[GLLB-SC] SiGeSeS3 (P1) (remark: doubtful): hole mass (harmonic mean over directions) = 1.330 m_e
[PBEsol] ordered Mg0.5Zn0.5Se (No. 156): hole mass (harmonic mean over directions) = 0.375 m_e, shear modulus (Hill average) = 19.12 GPa, Young's modulus (Hill average) = 51.41 GPa, elastic constant C11 = 82.56 GPa, elastic constant C12 = 43.16 GPa
[SCAN] cubic ZrO2 (Fm-3m): hole mass (harmonic mean over directions) = 0.706 m_e
[r2SCAN] ordered Ga0.5Al0.5N (No. 31) (remark: doubtful): hole mass (harmonic mean over directions) = 0.848 m_e
[r2SCAN] Ti2SnPb3O9 (No. 99) (remark: doubtful: it relaxed to a cell whose proportions differ from the given one's by over 8%): hole mass (harmonic mean over directions) = 0.629 m_e
[PBE] AlIn2N3 (No. 156), -1% (0001) biaxial strain (remark: doubtful: the gap is so narrow that the bands may be inverted): hole mass (harmonic mean over directions) = 0.193 m_e
[LAK] ordered Sn0.25Ge0.25Si0.5O2 (No. 71), uniaxially strained by +2% along [100], zero transverse strain: hole mass (harmonic mean over directions) = 1.393 m_e, energy relative to the unstrained cell = 5.784 meV/atom, uniaxial stress, positive in tension = 10.59 GPa
[PBE+D3(BJ)] Al3Ga3As5Sb (No. 8): hole mass (harmonic mean over directions) = 0.144 m_e
[r2SCAN] AgScF4 (R-3m), on the lattice of NaScF4: hole mass (harmonic mean over directions) = 3.180 m_e
[PBEsol] HfMgSi2O7 (No. 5), -2.4% (010) biaxial strain (remark: doubtful): hole mass (harmonic mean over directions) = 2.721 m_e
[PBE] Ge5Si11 (Pm) (remark: doubtful: the gap is so narrow that the bands may be inverted): hole mass (harmonic mean over directions) = 0.187 m_e
[PBE+D3(BJ)] CdZn2S2Se (P3m1), -2.4% biaxial strain in the (0001) plane: hole mass (harmonic mean over directions) = 0.343 m_e
[PBE] CsGeI2Br (No. 5): hole mass (harmonic mean over directions) = 0.362 m_e, energy relative to the Pmmm order = 7.748 meV/atom
[r²SCAN+rVV10] ordered AlTa0.5Nb0.5O4 (No. 8): hole mass (harmonic mean over directions) = 2.825 m_e
[PBE+U] ordered Ba0.5Sr0.5Zr0.5Ti0.5O3 (No. 25) (remark: doubtful): hole mass (harmonic mean over directions) = 1.403 m_e
[PBE] ordered CuIn0.5Ga0.5S2 (No. 82), -0.5% (001) biaxial strain: hole mass (harmonic mean over directions) = 0.215 m_e, energy relative to the unstrained cell = 0.291 meV/atom, mean in-plane stress, positive in tension = -0.395 GPa
[r²SCAN+D3(BJ)-ATM] CaAsTe3 (No. 148) (remark: doubtful): hole mass (harmonic mean over directions) = 0.440 m_e
[LDA] PbGeSi4N8 (No. 160): hole mass (harmonic mean over directions) = 0.941 m_e
[PBEsol] Rb2Ca2Cl5Br (Cmmm) (remark: doubtful): hole mass (harmonic mean over directions) = 1.570 m_e
[PBE+U] ordered CuGa0.5In0.5O2 (No. 164): hole mass (harmonic mean over directions) = 2.261 m_e
[PBE] Sn2LaKO6 (No. 38), +1% (010) biaxial strain (remark: doubtful): hole mass (harmonic mean over directions) = 1.880 m_e
[PBE] PbGeO2 (Cmc21) (remark: doubtful): hole mass (harmonic mean over directions) = 2.290 m_e
[LDA] AlSrLi3Te4 (No. 215), -2% (001) biaxial strain: hole mass (harmonic mean over directions) = 0.670 m_e, energy relative to the unstrained cell = 3.732 meV/atom, mean in-plane stress, positive in tension = -1.018 GPa
[r2SCAN] h-BN, [11-20] axis strained uniaxially by -3%: hole mass (harmonic mean over directions) = 1.001 m_e
[PBEsol] ordered Mg0.375Zn0.625S0.5Se0.5 (No. 6), [010] axis strained uniaxially by +1.5%: hole mass (harmonic mean over directions) = 0.417 m_e, energy relative to the unstrained cell = 0.956 meV/atom, uniaxial stress, positive in tension = 0.985 GPa
[PBE] β-NaFeO2-type ZnGeN2, -1.5% (001) biaxial strain: hole mass (harmonic mean over directions) = 0.486 m_e
[r2SCAN] MgKCsSe2 (No. 115), at 3 gigapascals (remark: doubtful): hole mass (harmonic mean over directions) = 1.296 m_e
[r2SCAN] InAgS2 (No. 140) (remark: doubtful): hole mass (harmonic mean over directions) = 2.116 m_e
[PBEsol] ordered ZnS0.75Te0.25 (No. 8), at 4 gigapascals (remark: doubtful): hole mass (harmonic mean over directions) = 0.340 m_e
[PBEsol] ferroelectric TaLiO3 (No. 161), (11-20) biaxial strain, ε∥ = +2.4%, ε⊥ = 0: hole mass (harmonic mean over directions) = 2.030 m_e, energy relative to the unstrained cell = 11.13 meV/atom, mean in-plane stress, positive in tension = 7.106 GPa
[PBE] HfSiC2 (No. 156), -0.5% (11-20) biaxial strain (remark: doubtful): hole mass (harmonic mean over directions) = 0.860 m_e
[r2SCAN] VNbO5 (No. 8), (001) biaxial strain, ε∥ = -3.6%, ε⊥ = 0 (remark: doubtful): hole mass (harmonic mean over directions) = 1.930 m_e